Computed values

At the HISS level, an oxygen vacancy close to the Si(001)–SiO₂ interface in structural model 3 (within a-SiO₂, 2.7 Å beyond interface 1, first shell of 2 Si) (remark: one site in one model; shallow levels aren't counted) shows a q for all E_F within the Si band gap of 0.00 e.